formula & space group & case & functional & remark & result \\
\hline
atomic chlorine adsorbed on ruthenium (0001) with silicon preadsorbed at 15.7 atoms/nm² & - & 1.02 nm² cell & rev-vdW-DF2 & this method missed its lab check on clean surfaces; the layer is metastable & energy of adsorption (negative = exothermic) -3.08 eV; ΔE$_{ads}$ relative to the clean surface (positive = weaker adsorption) 0.95 eV \\
unsupported 2-cation-layer Hf$_{0.5}$Zr$_{0.5}$O$_2$ (110) slab cleaved from the tetragonal P42/nmc phase & - & indexed on a 3.6 × 3.6 × 5.2 Å cell, Hf and Zr in alternate planes, in-plane lattice relaxed, with areas as cut, bare, held to its symmetry & r2SCAN on r2SCAN+rVV10 geometries & not checked against measurements & energy of the uncleaved crystal above the bulk monoclinic phase (space group P21/c) 114.1 meV per cation \\
CCCCC* → CCCC* + C* on Al-terminated γ-TiAl(110) & - & - & rev-vdW-DF2 & the saddle has no imaginary mode on a rigid slab & breaking C–C bond length in the transition state 2.31 Å; net charge on the adsorbate at the saddle point (Bader partitioning) -6.54 e; ZPE correction to E$_a$,fwd -0.07 eV \\
isolated neutral C–Si diatomic system & - & lowest electronic state found, spin-unrestricted & scalar-relativistic r2SCAN & - & twice the total spin projection (2S_z) at 0.07 Å 2; twice the total spin projection (2S_z) at 0.1 Å 2; twice the total spin projection (2S_z) at 0.125 Å 2; twice the total spin projection (2S_z) at 0.15 Å 0.00; twice the total spin projection (2S_z) at 0.2 Å 0.00; twice the total spin projection (2S_z) at 0.25 Å 0.00 \\
hydroxylated (010) face of beta-Ga$_2$O$_3$ bearing 5.8 terminal and 5.8 bridging OH groups per square nanometer & - & C atom (in C6H6N; bonded to H and 2 C; one of 5 alike) of the adsorbed product of the step OH* + aniline → NHPh* + H2O, coverage 0.73 per nm² & PBEsol ΔSCF on r2SCAN+rVV10 geometries & not checked against measurements; the product may have lower forms & core-level C 1s binding-energy shift (relative to C bonded to H and 2 C in gaseous aniline, 1.39 and 1.40 Å from its heavy neighbours) -1.21 eV \\
clean C54 TiSi$_2$(001) surface & - & C atom (bonded to O and 2 C, and to Si of the surface) of intact adsorbed acetone, coverage 0.64 per nm² & r2SCAN+rVV10 & the thin slab distorts; the surface is metastable, as it has a lower form & r(C-O) 1.47 Å; bond distance R(C–C) 1.52 Å; adsorbate–surface C–Si bond length 2.00 Å; height h above the top non-H atom of the adsorbate-free slab 1.9 Å \\
O vacancy decorated with 2 H atoms near the amorphous Al$_2$O$_3$/amorphous InGaZnO$_4$ interface & - & 6.6 Å into the amorphous InGaZnO4 from interface 2 & HISS & one site in one model; shallow levels aren't counted; the passivant doesn't stay bonded at the defect; a nearby site is lower; a lower state of another sort isn't counted; includes a wider rearrangement of the stack & stable charge state at the a-InGaZnO$_4$ VBM 4 e; stable charge state with the Fermi level at the conduction band minimum of a-InGaZnO$_4$ 2 e \\
two H trapped at one O vacancy in amorphous Ga–Zn–O with an Ga:Zn cation ratio of 1:1 & - & 8 sampled sites that can trap electrons, Fermi level at the conduction band minimum & DD-PBE0 & a learned potential made the glass; not checked against measurements & percentage of sites with q = 0 as the lowest-energy charge state 100 % \\
IGZO & P2/m & H interstitial neighboring a Ga-site vacancy, Ga and Zn ordered in rows, charge -1, spin 1/2, about C1 symmetry, nucleus: O with 1 Ga at 1.89 Å and 1 Zn at 2.00 Å, with the most spin & r2SCAN on HSE06 geometries & this charge is never the stable one; in a test radical the isotropic part was over 25% off the all-electron value & isotropic hyperfine parameter a for ¹⁷O -81.6 MHz; ¹⁷O anisotropic HFCC A$_{aniso}$ (A∥ = A$_{iso}$ + 2A_aniso) -99.9 MHz \\
hexagonal germanium dioxide & - & C-on-O substitution & r2SCAN & this charge state isn't settled & nearest-neighbour distance d$_{NN}$ of C (neighbour: O), charge -1 1.30 Å; off-center distance of the C dopant, charge state -1 0.27 Å; nearest-neighbour distance d$_{NN}$ of C (neighbour: Ge), charge -2 1.85 Å; off-center distance of the C dopant, charge state -2 0.60 Å \\
isolated neutral Mo–Tc diatomic system & - & lowest electronic state found, relative to the separate atoms & scalar-relativistic MP2 & not checked against measurements; far from CCSD(T), as second order isn't enough & interaction energy at a separation of 1.4 Å 13.23 eV; interaction energy at a separation of 1.5 Å 2.487 eV; interaction energy at a separation of 2 Å -7.232 eV \\
platinum & Fm-3m & in shear on (111) along [-1-12], other stresses relaxed & RPBE & sensitive to the electronic smearing & true shear stress at a shear strain of 1.4% 0.65 GPa; true shear stress at a shear strain of 3.5% 1.67 GPa \\
beta-silicon nitride & - & H interstitial neighboring a P-on-Si substitution, charge -2, atom: N with 1 H at 1.02 Å and 2 Si at 1.69 Å, 1.0 Å from the defect & PBEsol ΔSCF on r2SCAN geometries & such values missed their lab check & N 1s core-level shift relative to the same site in the perfect crystal -1.17 eV; N 1s binding energy minus its site-averaged value in the defect-free lattice -1.45 eV \\
reaction CH$_3$COOH + SiF(OH)$_2$(OSiH$_3$) → SiF(OH)$_2$(OC(O)(CH$_3$)) + SiH$_3$(OH) in aqueous solution & - & undissociated molecules at 1 mol/L in pure water, no explicit solvent & r2SCAN-D4/SMD//B3LYP-D4 & checked against only a few measurements & Δ$_r$G(25 °C) 31.0 kJ/mol \\
clean copper (111) surface & - & bis(ethylcyclopentadienyl)ruthenium adsorbed on a full inhibitor layer of hexafluoroacetylacetone (enol) (bound by Hhfac → C5HO2F6* + ½ H2; 2.7 per nm²), less one molecule per cell,, 1.48 nm² cell & r2SCAN+rVV10 & the inhibitors move aside, over an unknown barrier & d(C_ads–Cu_surf), shortest 2.55 Å; Δz of the precursor's Ru from the undisturbed layer's top heavy atom, positive above it -0.6 Å; total Bader charge of the adsorbed molecule 0.12 e \\
monoclinic HfO2 & P21/c & Al on Hf's site next to interstitial H, net spin 1 μB at charge -1 and 0 μB at charge -2, in a metastable form at charge -1 & r2SCAN & one charge is never the lowest (negative U); it has rearranged away from the named sites; such energies were too low in their lab check & classical (Franck-Condon) emission energy for radiative electron capture at charge -1 0.67 eV; vertical defect-to-conduction-band transition energy, initial charge -2 4.01 eV \\
vapor-phase conversion of Pt(CH$_3$)$_2$ into Pt(CH$_3$)$_2$(NH$_2$)$_2$ via N$_2$H$_4$ oxidative addition & - & - & r2SCAN-D4//ωB97X-D3(BJ) & the same calculation in ωB97M-V missed its lab check on activation energies; spin-contaminated & enthalpy of the singlet transition state for step 2 of 2 relative to the separated reactants at 298 K 9.9 kJ/mol \\
the gas-phase dissociative ionization e⁻ + PhCF3 → Ph + CF3⁺ + 2 e⁻ & - & parent molecule: trifluoromethylbenzene & PBE0-D3(BJ)//ωB97X-D3(BJ) & - & thermochemical onset at 0 K 13.62 eV \\
amorphous oxide with a metal composition of In:Ga:Zn = 1:3:6 & - & O atom (bonded to 1 Ga and 2 Zn; 2.82 Å from the defect) at an O vacancy (charge +2; the missing O was bonded to 1 Ga and 3 Zn; nearest metals Zn at 2.1 Å, Zn at 2.4 Å, Ga at 2.5 Å, Ga at 2.9 Å and Zn at 3.2 Å) & r2SCAN & such values missed their lab check; a learned potential made the glass; the structure isn't a minimum in HSE06; includes a lasting rearrangement of the glass & ¹⁷O C_Q 5.83 MHz; quadrupolar asymmetry parameter η$_Q$ 0.54 \\
gas-phase ion-pair formation e⁻ + InMe2Br → InMe2⁺ + Br⁻ + e⁻ & - & - & PBE0-D3(BJ)//ωB97X-D3(BJ) & not checked against measurements & thermochemical onset at 0 K 6.33 eV \\
gas-phase reaction GeH4 → GeH3 + H & - & - & a collision-limit estimate on ωB97M(2)//PBE0-D3(BJ) & not checked against measurements & common logarithm of an upper bound on the high-pressure-limit rate constant in s⁻¹ at 200 °C -22.0; common logarithm of an upper bound on the high-pressure-limit rate constant in s⁻¹ at 300 °C -15.1; common logarithm of an upper bound on the high-pressure-limit rate constant in s⁻¹ at 400 °C -10.3 \\
layered hexagonal Al$_{0.75}$Sc$_{0.25}$N, held flat, with Ti substituted on 12.5% of cation sites and 4.17% of cation sites left vacant for charge compensation & - & stress-free, one quasi-random Al28Sc12Ti6N48 cell & PBEsol & not checked against measurements & lattice parameter a 3.423 Å; unit-cell edge c 4.264 Å \\
splitting of chemisorbed AlFI into adsorbed AlI and a fluorine adatom on Al-terminated Al$_3$Ta(110) & - & - & RPBE//rev-vdW-DF2 & - & E$_a$ from the adsorbed reactant 0.63 eV \\
MoO(OH)$_2$⁻(g) → MoO(OH)(g) + OH⁻(g) & - & - & ωB97M-V//ωB97X-D3(BJ) & not checked against measurements & energy of dissociation at 0 K 3.97 eV \\
interstitial H in non-crystalline Ga-Zn oxide of metal ratio Ga:Zn = 5:1 & - & Fermi level at the conduction band minimum, against ½H2 & r2SCAN & a learned potential made the glass; not checked against measurements & σ(E$_f$) at the most stable site across samples, q = +1 0.25 eV; s.d. across samples of the lowest-energy-site defect formation energy (charge state -1, hydride-only data for charge state -1) 0.17 eV \\
amorphous Si$_{36}$N$_{22}$C$_{28}$H$_{54}$ (SiCN:H, [H] = 39 at.%) & - & one triplet O2 molecule, at one cell's bottleneck, in a ring of 13 Si, 10 C and 3 N atoms, centred 1.84 Å from the nearest atom of the undisturbed glass, closest contact O to H 2.18 Å & r2SCAN+rVV10 & not checked against measurements; the glass is a bond-switching model; the search can miss sites where the gas takes an electron or reacts & E$_{TS}$ − E$_{gas}$ for permeation (TS: highest point of the easiest path through the glass, gas: free-gas reference state) 0.24 eV; E$_a$ for diffusion (highest transition state on the easiest route through the glass vs. the most stable site) 0.52 eV; permeation-barrier zero-point correction ΔE$_{ZPE}$ 0.04 eV \\
an isolated pair of neutral P and Nb atoms & - & lowest electronic state found, classical scattering by the repulsive part of the potential, by centre-of-mass energy & scalar-relativistic Hartree-Fock & not checked against measurements & cross section for momentum transfer at an energy of 100 eV 3.92 Å²; cross section for momentum transfer at an energy of 300 eV 2.35 Å²; cross section for momentum transfer at an energy of 1000 eV 1.14 Å²; cross section for momentum transfer at an energy of 3000 eV 0.543 Å² \\
tetragonal (P42/nmc) Hf0.5Zr0.5O2 with Ca on 6.25% of the cation sites and compensating vacancies on 3.12% of the O sites & - & clamped to the polar phase's (001) plane at 0% biaxial strain, in its own lowest orientation, one quasi-random Hf15Zr15Ca2O62 cell & r2SCAN+rVV10 & the tetragonal cell is distorted, and is tetragonal only on average & mean net Bader charge of Ca 1.60 e; mean net Bader charge of Hf 2.72 e; mean net Bader charge of Zr 2.69 e; mean net Bader charge of O -1.36 e \\
Sc_ad on free-standing ML h-BN & - & - & dielectric-dependent range-separated hybrid r2SCAN & such values missed their lab check & transition level ε(2+/+) measured from the VBM 0.36 eV; Fermi-level position of the +2/+1 charge-state transition, with the vacuum level as zero -7.49 eV; transition level ε(+/0) measured from the VBM 4.01 eV; Fermi-level position of the +1/0 charge-state transition, with the vacuum level as zero -3.84 eV \\
an adlayer of PF3 on Mo/N-terminated β-Mo2N(001) & - & 1.08 nm² cell & rev-vdW-DF2 & not checked against measurements & mean energy of adsorption per adsorbed species at 5.6 nm⁻² (more negative = stronger binding, zero = unbound) -1.34 eV \\
Si_Co antisite 3.8 Å below the Co/Si-terminated CoSi$_2$(110) surface & - & - & BEEF-vdW on rescaled rev-vdW-DF2 geometries & the same calculation in rev-vdW-DF2 missed its lab check on pure metals & Si-for-Co substitutional energy E$_{subst}$ (reference states: pure solid Si, pure ferromagnetic solid Co) 1.87 eV \\
4H-silicon carbide & P6$_3$mc & Si-site vacancy neighboring a F-on-C substitution, on the hexagonal site of C and the quasi-cubic site of Si, net spin 0 μB at charge -1 and 1 μB at charge -2, in a metastable form at charge -2 & HSE06 & such values missed their lab check & emission bandwidth at 0 K for hole capture by a center of charge -2 0.46 eV \\